Compound	Case	Functional	Remark	Result
splitting of surface-bound H2O into surface-bound OH and one hydrogen adatom on the molybdenum/silicon-terminated (110) face of tetragonal MoSi2	-	harmonic transition-state theory on rev-vdW-DF2	this method missed its lab check on barriers	log10 of the forward rate constant in s⁻¹ at 200 °C 3.5; log10 of the forward rate constant in s⁻¹ at 300 °C 5.0; log10 of the forward rate constant in s⁻¹ at 400 °C 6.1; log10 of the backward rate constant in site⁻¹ s⁻¹ at 300 °C and unit coverages 1.6; log10 of the probability of reaction per surface impingement from the gas at 300 °C -4.2
reaction Mo(acac)* + H* → Mo* + Hacac* on Mo(110)	Hacac: acetylacetone (enol), acac: acetylacetonate	harmonic transition-state theory on rev-vdW-DF2	this method missed its lab check on barriers; the barrier may be far too high, as the path may not begin at the reactant's lowest pose; only an estimate, as no saddle converged	lg(k_f/s⁻¹) at 200 °C, site-normalised, unit coverages -4.1; lg(k_f/s⁻¹) at 300 °C, site-normalised, unit coverages -1.2; lg(k_f/s⁻¹) at 400 °C, site-normalised, unit coverages 0.7; log10 of the backward rate constant in site⁻¹ s⁻¹ at 300 °C and unit coverages 9.3
dissociation of adsorbed CCHCHCO into adsorbed CCHCHC and O on Rh(211)	-	harmonic transition-state theory on RPBE//rev-vdW-DF2	-	log10 of the forward rate constant in s⁻¹ at 200 °C 0.7; log10 of the forward rate constant in s⁻¹ at 300 °C 2.8; log10 of the forward rate constant in s⁻¹ at 400 °C 4.2; log10 of the backward rate constant in site⁻¹ s⁻¹ at 300 °C and unit coverages 0.8
hydrogenation of the surface acac ligand to Hacac* by H2O*, leaving OH*, on Ir(211)	Hacac: acetylacetone (enol), acac: acetylacetonate	harmonic transition-state theory on optB88-vdW//rev-vdW-DF2	the same calculation in rev-vdW-DF2 missed its lab check on barriers	lg(k_f/s⁻¹) at 200 °C, site-normalised, unit coverages 10.3; lg(k_f/s⁻¹) at 300 °C, site-normalised, unit coverages 10.6; lg(k_f/s⁻¹) at 400 °C, site-normalised, unit coverages 10.7; log10 of the backward rate constant in site⁻¹ s⁻¹ at 300 °C and unit coverages 11.2
surface step SiCH3* + H* → CH4* + Si* over Ni/Si-terminated NiSi(111)	-	harmonic transition-state theory on rev-vdW-DF2	this method missed its lab check on barriers	lg(k_f/s⁻¹) at 200 °C, site-normalised, unit coverages -10.1; lg(k_f/s⁻¹) at 300 °C, site-normalised, unit coverages -6.1; lg(k_f/s⁻¹) at 400 °C, site-normalised, unit coverages -3.3; log10 of the backward rate constant in site⁻¹ s⁻¹ at 300 °C and unit coverages -2.6
reaction Ti(N(CH3)2)2(NH2)* → Ti(N(CH3)2)2* + NH2* on N/Ti-terminated TiN(100)	-	harmonic transition-state theory on r2SCAN+rVV10//rev-vdW-DF2	the same calculation in rev-vdW-DF2 missed its lab check on barriers	log10 of the forward rate constant in s⁻¹ at 200 °C -2.1; log10 of the forward rate constant in s⁻¹ at 300 °C 0.4; log10 of the forward rate constant in s⁻¹ at 400 °C 2.1; log10 of the backward rate constant in site⁻¹ s⁻¹ at 300 °C and unit coverages 8.2
elementary step AlI2* + CuI* → AlI3* + Cu* on Al-terminated θ-CuAl2(001)	-	harmonic transition-state theory on RPBE//rev-vdW-DF2	the saddle is only one stage's, and another may be higher; DFT didn't follow the whole path	lg(k_f/s⁻¹) at 200 °C, site-normalised, unit coverages 6.4; lg(k_f/s⁻¹) at 300 °C, site-normalised, unit coverages 7.4; lg(k_f/s⁻¹) at 400 °C, site-normalised, unit coverages 8.1
reaction Ti(N(CH3)2)2Cl2* + H* → Ti(N(CH3)2)Cl2* + HN(CH3)2* on Al-terminated Al3Ti(110)	-	harmonic transition-state theory on rev-vdW-DF2	this method missed its lab check on barriers	lg(k_f/s⁻¹) at 200 °C, site-normalised, unit coverages 1.8; lg(k_f/s⁻¹) at 300 °C, site-normalised, unit coverages 4.1; lg(k_f/s⁻¹) at 400 °C, site-normalised, unit coverages 5.7; log10 of the backward rate constant in site⁻¹ s⁻¹ at 300 °C and unit coverages 3.0
reaction Pt(MeCp)* → Pt* + (MeCp)* on Pt(111)	-	harmonic transition-state theory on r2SCAN+rVV10//rev-vdW-DF2	the same calculation in rev-vdW-DF2 missed its lab check on barriers	log10 of the forward rate constant in s⁻¹ at 200 °C 7.2; log10 of the forward rate constant in s⁻¹ at 300 °C 7.9; log10 of the forward rate constant in s⁻¹ at 400 °C 8.3; log10 of the backward rate constant in site⁻¹ s⁻¹ at 300 °C and unit coverages 8.6
reaction Al(CH3CH(CH2)CH3)3* + TiCpCl3* → Al(CH3CH(CH2)CH3)3Cl* + TiCpCl2* on Al-terminated γ-TiAl(110)	-	harmonic transition-state theory on RPBE//rev-vdW-DF2	may include the slab's own magnetism; the program warned about an electronic state; a lower minimum lies just before the saddle; only an estimate, as no saddle converged	lg(k_f/s⁻¹) at 200 °C, site-normalised, unit coverages -4.4; lg(k_f/s⁻¹) at 300 °C, site-normalised, unit coverages -1.8; lg(k_f/s⁻¹) at 400 °C, site-normalised, unit coverages 0.1
CH3O* dissociation to HCHO* and H* on C54-phase TiSi2(131) with mixed Si/Ti termination (indexed with a < b < c)	-	harmonic transition-state theory on r2SCAN+rVV10//rev-vdW-DF2	the same calculation in rev-vdW-DF2 missed its lab check on barriers; the surface itself rearranges; the barrier may be too low, as DFT didn't follow the whole path	log10 of the forward rate constant in s⁻¹ at 200 °C -2.1; log10 of the forward rate constant in s⁻¹ at 300 °C 0.2; log10 of the forward rate constant in s⁻¹ at 400 °C 1.8; log10 of the backward rate constant in site⁻¹ s⁻¹ at 300 °C and unit coverages 4.9
decomposition of adsorbed Ru(acac)3 to adsorbed Ru(acac)2 and adsorbed acetylacetonate on the ruthenium (0001) surface precovered with 5.0 hydrogen atoms per square nanometer	1.59 nm² cell, acac: acetylacetonate	harmonic transition-state theory on optB88-vdW//rev-vdW-DF2	the same calculation in rev-vdW-DF2 missed its lab check on clean surfaces' barriers; the search may have missed a lower arrangement of the layer; DFT didn't follow the whole path; may be too fast, as any rise to the separated fragments isn't counted	log10 of the forward rate constant in s⁻¹ at 200 °C 10.2; log10 of the forward rate constant in s⁻¹ at 300 °C 10.6; log10 of the forward rate constant in s⁻¹ at 400 °C 10.8